Simulation summary

## Li-Cd-Pb compound Li2CdPb in No. 216, r2SCAN structure
LAK + Boltzmann transport with a constant relaxation time results
remark: the same calculation in r2SCAN missed its lab check on Hall coefficients for a constant mean free path; the lattice has imaginary phonons at 295 K in one or more functionals
ordinary weak-field Hall coefficient at 295 K (negative if electron-like): 6.57 ×10⁻¹⁰ m³/C

## the reaction CCCCC* → CCCC* + C* on Al/Rh-terminated RhAl(110)
rev-vdW-DF2 results
remark: not checked against measurements
reaction energy (each species adsorbed separately): 0.92 eV

## Si, complex formed by substitutional silver and the hydrogen interstitial, charge -1, spin 1/2, about Cs symmetry, nucleus: Si with 4 Si at 2.35 to 2.36 Å, 3.8 Å from the atom with the most spin, mean of 2 alike, the lower in axial coupling's size of 2 such
HSE06 hybrid DFT results
remark: not fully relaxed; the isotropic part lacks core polarization
principal ²⁹Si hyperfine value (smallest in size): -10.1 MHz
principal ²⁹Si hyperfine value (middle in size): -10.4 MHz
principal ²⁹Si hyperfine value (largest in size): -16.2 MHz

## gaseous TiCl(NH2)⁺, doublet, cation of: amidochlorotitanium
ωB97X-D3(BJ) results
Hirshfeld charge on the Ti atom: 1.01 e
Hirshfeld charge on the Cl atom: -0.06 e
Hirshfeld charge on the amido ligand: 0.05 e
Hirshfeld spin population on the Ti atom: 1.03
Hirshfeld spin population on the Cl atom: 0.01
Hirshfeld spin population on the amido ligand: -0.03

## O vacancy near the interface of Hf0.5Zr0.5O2/SiO2 on the (001) surface of Si, 4.7 Å into the amorphous Hf0.5Zr0.5O2 from interface 3, the second interface of SiO2 with Hf0.5Zr0.5O2, at a site bonded to 2 Hf + 1 Zr, Fermi level at the VBM of Si, against O2 molecules
r2SCAN meta-GGA results
remark: one site in one model; includes a wider rearrangement of the stack; not converged with the cell's size; not checked against measurements
formation energy (charge +1): 6.36 eV

## the reaction (CH3)3CN* → CH3C(CH2)(CH3)N* + H* on Si-terminated tetragonal MoSi2(112) precovered with 7.3 N per nm², 1.24 nm² cell
rev-vdW-DF2 results
remark: this method missed its lab check on clean surfaces' barriers; the layer has a lower arrangement that the search missed; the surface itself rearranges; may include a further rebuilding of the surface
energy of the transition state less that on the clean surface, both relative to the gas: 0.13 eV

## amorphous In-Ga-Zn-O (In:Ga:Zn = 5:1:6), Zn atom (neighbours O at 1.94, 1.95, 1.97 and 2.00 Å; nearest metal Zn at 2.85 Å; 3.74 Å from the defect) at interstitial H (charge +1; as a hydroxyl; nearest metals Zn at 2.5 Å, Zn at 2.6 Å, In at 2.7 Å, In at 3.0 Å and Zn at 3.3 Å)
r2SCAN meta-GGA results
remark: such values missed their lab check; a learned potential made the glass
quadrupole coupling C_Q of ⁶⁷Zn: 16.7 MHz
field-gradient asymmetry η: 0.38

## gaseous Cr(OH)⁺, quintet, cation of: hydroxochromium
ωB97X-D3(BJ) results
Hirshfeld charge on the Cr atom: 1.15 e
Hirshfeld charge on the hydroxo ligand: -0.15 e
Hirshfeld spin population on the Cr atom: 3.92
Hirshfeld spin population on the hydroxo ligand: 0.08

## the gas-phase dissociative ionization e⁻ + RhBr3 → RhBr2⁺ + Br + 2 e⁻
B2GP-PLYP-D3(BJ)//ωB97X-D3(BJ) results
remark: not checked against measurements; a ground state's spin is unsure; spin-contaminated
thermochemical threshold energy at 0 K: 11.64 eV

## gas-phase dissociative electron attachment e⁻ + BH(OMe)2 → B(OMe)2⁻ + H
ωB97M-V//ωB97X-D3(BJ) results
remark: not checked against measurements
thermochemical threshold energy at 0 K: 4.07 eV

## glassy Ga2O3, hydroxyl's O at an O vacancy holding two H (charge +2)
HSE06 on r²SCAN geometries results
remark: such values missed their lab check; a learned potential made the glass
size of the quadrupole coupling C_Q of ¹⁷O (mean over 4 sites): 6.02 MHz
size of the quadrupole coupling C_Q of ¹⁷O (lowest of 4 sites): 4.85 MHz
size of the quadrupole coupling C_Q of ¹⁷O (highest of 4 sites): 8.02 MHz
scatter (1σ) of the size of the quadrupole coupling C_Q of ¹⁷O (over 4 sites): 1.38 MHz

## the gas-phase ion-pair formation e⁻ + CHFClI → CHFCl⁺ + I⁻ + e⁻
r²SCAN-D4//ωB97X-D3(BJ) results
remark: not checked against measurements
thermochemical threshold energy at 0 K: 7.45 eV

## the aqueous cleavage of the Sn-O bond of Sn(CH3)(OH)2-OSn(OH)2CH3 (a cluster model of a tin-oxo resist) by HBr, 3 further explicit waters, etchant at 1 mol/L, its parts already together, a path on which the metal first binds the new group
ωB97M-V/SMD//B3LYP-D4 results
remark: this method missed its lab check; rough, as its top isn't a saddle; the metal has fewer neighbors than in many solids, so may react far more easily than its film; the metal may hold too few waters; ωB97M-V's barriers on metals are below measured ones; forms with a further bridge, which can be much lower, were left out
Gibbs energy barrier at 25 °C (largest rise from the reactants or any minimum reached first): 44.8 kJ/mol
log10 of the Eyring rate per bond in s⁻¹ (25 °C, 1 mol/L of preassociated etchant): 4.9

## alpha-AlF3 in R-3c, interstitial Mg, in the growth that favours it most, with chemical potentials relative to the elements of -1.19 eV for Mg
r²SCAN with HSE06 band edges results
remark: a lower state may be missing; an unsure finite-size correction; not checked against measurements
formation energy with Fermi level at valence band top (charge +2): -11.08 eV
formation energy with Fermi level in mid gap: -0.57 eV

## the reaction CCCHO* → CHCC* + O* on Mo(111)
RPBE//rev-vdW-DF2 results
activation barrier from the adsorbed reactant: 0.47 eV

## amorphous InGaZnO4 with 6.9 OH per nm², HfCl4 adsorbed, 1.16 nm² cell
transition-state theory on optB88-vdW//r²SCAN+rVV10 results
remark: not checked against measurements; includes a rearrangement of the surface; one patch of a glass that a learned potential made; the adsorbed molecule has a nearly broken bond; the slab has a lower form
Arrhenius activation energy of molecular desorption (250 °C): 2.99 eV
log10 of the rate constant of molecular desorption in s⁻¹ (150 °C): -16.9
log10 of the rate constant of molecular desorption in s⁻¹ (250 °C): -10.1
log10 of the rate constant of molecular desorption in s⁻¹ (350 °C): -5.5
log10 of the rate constant of molecular desorption in s⁻¹ (450 °C): -2.2

## alpha-Ta5Si3 in No. 140
RPBE//rev-vdW-DF2 results
harmonic enthalpy of formation at 298 K: -0.602 eV/atom

## 5-atom Ir nanocluster on adsorbate-free beta-Si3N4(0001), unreacted with the surface
DFT (PBEsol) results
remark: the same calculation in r2SCAN+rVV10 missed its lab check; the surface is metastable, as it has a lower form; the flat form isn't level
energy of the heaped or upright form less the flat-lying form: 0.19 eV

## Ca-Pt-Al compound CaPtAl in No. 62, r2SCAN structure, axes b < a < c
r²SCAN with spin–orbit coupling results
ballistic conductance per area (across the (001) plane): 0.218 ×10¹⁵ S/m²
ballistic conductance per area (across the (100) plane): 0.326 ×10¹⁵ S/m²
ballistic conductance per area (across the (010) plane): 0.569 ×10¹⁵ S/m²
ballistic conductance per area (across the (110) plane): 0.521 ×10¹⁵ S/m²
ballistic conductance per area (across the (101) plane): 0.292 ×10¹⁵ S/m²
ballistic conductance per area (across the (011) plane): 0.509 ×10¹⁵ S/m²

## gas-phase ion-pair formation e⁻ + HfCpBr2 → HfBr2⁺ + Cp⁻ + e⁻
PBE0-D3(BJ)//ωB97X-D3(BJ) results
remark: not checked against measurements
thermochemical threshold energy at 0 K: 10.29 eV

## pristine Ru(0001), ordered monolayer of the phosphonic acid C4H11O3P (R-PO(OH)2 → RPO3* + H2, R = butyl), 3.17 molecules per nm², 1 per cell
rev-vdW-DF2 results
remark: this kind of calculation missed its lab check; such changes were mostly too negative
change in work function on coating: -0.91 eV

## N_i at the (131) twin boundary in TiSi2 (C54), 1.37 solute atoms per nm², with a the shortest axis and c the longest
RPBE results
remark: not checked against measurements
segregation energy from the same sort of site in bulk TiSi2 (negative if bound) (most stable site): -0.96 eV

## pseudomorphic Al0.25Ga0.75As on GaAs(001), mean line of the regular As atoms inside the GaAs in a stack
PBEsol ΔSCF on HSE06 geometries results
remark: one small model of the interface; the alloy is an ordered stand-in
difference of the As 3d binding energy from that of gaseous AsH3 (the solid's counted from the valence band maximum of GaAs, and the gas's from the vacuum level): -7.94 eV

## rocksalt-phase Ga0.75Sc0.25N, O on 6.25% of anion sites, compensating cation vacancies on 2.08% of cation sites, stress-free, one quasi-random Ga35Sc12N45O3 cell
DFT (PBEsol) results
remark: not checked against measurements
lattice constant a: 4.291 Å

## gas-phase dissociative ionization e⁻ + GeH2Et2 → GeH2Et⁺ + C2H5 + 2 e⁻
B2GP-PLYP-D3(BJ)//ωB97X-D3(BJ) results
remark: not checked against measurements
thermochemical threshold energy at 0 K: 10.29 eV

## a-Al2O3 with an OH site density of 7.2 sites/nm², HfCl4 adsorbed on a full inhibitor layer of butylphosphonic acid (bound by BuPO3H2 + OH* → PC4H10O3* + H2O; 5.4 per nm²), less one molecule per cell,, 1.11 nm² cell, gas at 10 Pa
transition-state theory on HSE06-D3(BJ)//r²SCAN+rVV10 results
remark: not checked against measurements; it binds more strongly between the inhibitors; one patch of a glass that a learned potential made; rates may be too high at low temperature; the reference layer relaxed to a lower form; the slab has a lower form; with estimated vibrations
log10 of the equilibrium fractional coverage by the intact molecule, ignoring reactions (250 °C): -5.2

## 2H-WS2 (P63/mmc) with P on 6.25% of the S sites (2.3×10²¹ cm⁻³), bulk layered crystal, periodic array of neutral dopants, at the undoped r2SCAN+rVV10 lattice, no spin-orbit coupling
LAK on r²SCAN+rVV10 geometries results
remark: the same calculation in HSE06 missed its lab check
calculated change in the band gap on doping (between the host-like band edges): -0.222 eV

## α-cristobalite SiO2(101) with 4.9 single silanols per nm², etch step (*CH2)(*O)2SiF + H(g) → (*O)2SiHF + *CH2• (H• breaking the Si-C back bond, from the Si side; CH2 in place of one of the site's O neighbours), 1.63 nm² cell
HSE06-D3(BJ)//r²SCAN+rVV10 results
remark: this method missed its lab check on barriers; semilocal DFT tends to lower or remove radicals' barriers
activation barrier (from the adsorbed state): 0.93 eV
transition-state energy (relative to the separated reactants): 0.90 eV
reverse barrier: 0.40 eV
overall barrier (largest rise from any state to a later one): 0.93 eV

## 4H-SiC in No. 186, substitutional aluminum impurity at the silicon site, 4H polytype, charge 0, spin 1/2, on the hexagonal site of Si, about C1 symmetry, nucleus: C with 3 Si at 1.85 to 1.86 Å and 1 Al at 1.99 Å, 3.23 Å from the atom with the most spin
r²SCAN on HSE06 geometries results
remark: the cell is far too small for this state; sensitive to the k-mesh; in a test radical the isotropic part was over 25% off the all-electron value
isotropic ¹³C hyperfine coupling a: 7.91 MHz
axial ¹³C hyperfine coupling b (A∥ = a + 2b): 6.44 MHz

## gaseous Os(OH)2⁻, quartet, anion of: dihydroxoosmium
ωB97X-D3(BJ) results
zero-point energy: 0.665 eV
lowest harmonic wavenumber: 152 cm-1
highest harmonic wavenumber: 3844 cm-1

## gas-phase protolysis MoH2Cp2 + CH3OH → MoH(CH3O)Cp2 + H2
PW6B95-D3(BJ)//ωB97X-D3(BJ) results
remark: the same calculation in ωB97M-V missed its lab check on activation energies
activation enthalpy at 298 K (from separated reactants, singlet path): 215.1 kJ/mol

## freestanding (100)-oriented rutile SnO2 (P42/mnm) film 5 cation layers thick, bare
HSE06 on r²SCAN+rVV10 geometries results
remark: not checked against measurements; the k-mesh can miss a band edge
ionisation energy (mean of both faces): 9.13 eV
electron affinity (mean of both faces): 6.08 eV
calculated band gap (counting any surface states): 3.04 eV